Computed values

LAK on r²SCAN geometries gives a Ga atom (bonded to 5 O; 2.92 Å from the defect) at an O vacancy holding one H (charge -1; as H on metal; the missing O was bonded to 3 Ga; nearest metals Ga at 1.5 Å, Ga at 1.7 Å, Ga at 2.0 Å, Ga at 3.1 Å and Ga at 3.3 Å) in Ga₂O₃ in the amorphous state (remark: such values missed their lab check; a learned potential made the glass; metals trap two of the electrons) a ⁷¹Ga quadrupolar coupling constant C_Q of -16.5 MHz.

LAK on r²SCAN geometries predicts that a Ga atom (bonded to 5 O; 3.98 Å from the defect) at interstitial H (charge +1; as a hydroxyl; nearest metals Ga at 2.4 Å, Ga at 2.5 Å, Ga at 2.9 Å, In at 3.0 Å and Ga at 3.1 Å) in amorphous In-Ga-O with In:Ga = 1:5 (remark: such values missed their lab check; a learned potential made the glass; includes a lasting rearrangement of the glass) has a ⁷¹Ga quadrupolar coupling constant C_Q of -16.4 MHz.